First-principles data

Calculations on an H atom (neighbours Ga at 1.64 Å (which has 3 O), Ga at 1.90 Å (3 O); nearest O at 2.71 and 2.73 Å) at an O vacancy holding two H (charge +2; as one H on metal and a hydroxyl; the missing O was bonded to 2 Ga and 1 Zn; nearest metals Ga at 1.7 Å, Ga at 1.9 Å, In at 4.0 Å, Ga at 4.0 Å and Zn at 4.2 Å) in InGaZnO$_{4}$ in a low-density amorphous state at 5.24 g/cm³ with r2SCAN (remark: such values missed their lab check, which had only other elements; a learned potential made the glass) yield a ²H NMR quadrupolar coupling parameter C_Q of 0.078 MHz and a η$_{Q}$ of 0.15.